orthorhombic magnesium lutetium aluminum oxide (MgLuAlO4) (Imma)
functional: DFT-HSE06
remark: without LO-TO splitting
highest phonon wavenumber at q = 0 (without LO–TO splitting): 679 cm⁻¹

cubic hafnium vanadium carbide (Hf3VC4) (Pm-3m)
functional: DFT-PBEsol
transverse acoustic velocity v_T in polycrystalline form: 4.070 km/s
θ_D from elastic constants: 594.2 K

orthorhombic ordered W0.5Mo0.5Ru (Pmmm), in the unit cell of WMoPt2
functional: HSEsol
theoretical E_g: 0.00 eV

trigonal CsAgSiF6 (P312)
functional: DFT-r2SCAN
volume per atom: 19.0 A^3/atom

tetragonal LaSeBr (P4/nmm)
functional: rVV10
ΔE_f: -2.10 eV atom⁻¹

trigonal rubidium lithium tin chloride (RbLiSnCl6) (P312), at 1 GPa
functional: DFT-PBEsol
remark: without LO-TO splitting
highest phonon wavenumber at q = 0 (without LO–TO splitting): 328 cm⁻¹

tetragonal Al2B3N5 (I-4m2), +1% equibiaxial strain in (100)
functional: DFT-PBEsol
E_strain: 3.301 meV atom⁻¹
average in-plane normal stress (+ tensile, − compressive): 7.188 GPa

orthorhombic Hg3ZnSeTe3 (Pmm2), (001) biaxial strain, ε_∥ = +2.4%, ε_⊥ = 0
functional: GAM
lowest Γ-point phonon frequency excluding acoustic modes (imaginary reported as negative): 20.12 cm⁻¹

Na2NiZnO4 (P2/m), +1.2% uniaxial strain along [100]
functional: PBEsol+DMFT
largest lasting magnetic moment of any d shell in the paramagnetic regime: 0.285 μB
largest instantaneous d-shell moment m_inst: 1.218 μB
mass enhancement factor: 1.241

tetragonal TaMoSi2As2 (P4mm)
functional: PET-OMAD-S (machine-learned potential)
incompressibility: 161 GPa

rhombohedral RbIBrCl (R3m)
functional: DFT-HSE06
remark: doubtful: it includes the strain energy of another functional's geometry
ΔH_mix relative to RbIBr2 (R-3m) and RbICl2 (R-3m): 3.124 meV atom⁻¹

BaCu2O2 (I41/amd)
functional: DFT-HSE06
theoretical E_g: 2.61 eV

tetragonal Ga4C2SSe (I-4)
functional: HSE12s
theoretical smallest direct gap: 2.219 eV
harmonic mean of the directional hole effective masses: 0.319 m0

tetragonal CdPtNiZn intermetallic (I-4m2)
functional: v2-sregTM
near-Fermi-level density of states (DOS, window half-width ≈ 0.2 eV): 0.342 states/eV per atom
average Fermi velocity: 7.751 10⁵ m/s

orthorhombic YTaN2O (Pmc21)
functional: vdW-DF3-opt2
electron band mass: 0.60 m0

trigonal TiSi2C3 (P3m1), at 15 GPa
functional: DFT-PBEsol
volume per atom: 10.5 A^3/atom